{"compound": "initially bare Mo(100), after adsorbing 7.6 Br per nm²", "system": "0.79 nm² cell", "method": "r2SCAN+rVV10", "remark": "from a provisional projection; r2SCAN+rVV10's magnetism here may be an artefact", "mean Br-Mo ICOHP (added Br bonded to 4 Mo) [eV]": -1.39, "mean Br-Mo bond order ICOBI (added Br bonded to 4 Mo)": 0.23}